Calculated properties

When SrFe6Sb (P-6m2) is calculated with r²SCAN, the magnetic moment is 2.09 μB per atom.
When trirutile Ta2VO6 is calculated with r2SCAN+U, the lead of the best altermagnetic order over the best other is -6.8 meV per magnetic atom.
When NbVO5 (Pnma) is calculated with r²SCAN, the electronic permittivity by r2SCAN is 4.83.
We ran r2SCAN+U on Cu2Ge3O8 (C2/m) and found that its density is 5.87 g/cm³ and its energy above competing phases is 61 meV/atom.
When the (310) surface of NaAlTe2 (I222) is calculated with r²SCAN, the surface energy is 0.13 J/m².
When WRuSi (Pnma) is calculated with r²SCAN, the formation energy is -0.29 eV per atom.
We ran r²SCAN on Li6TiSi (P4/nmm) and found that its largest atomic moment is 0.68 μB, its magnetisation is 0.00 T, its size of the spin polarisation at Fermi level is 0.00 % and its lead of parallel spins over the best other order is -11 meV per magnetic atom.
When LiCrO2 (Fd-3m) is calculated with r2SCAN+U, the density is 4.34 g/cm³.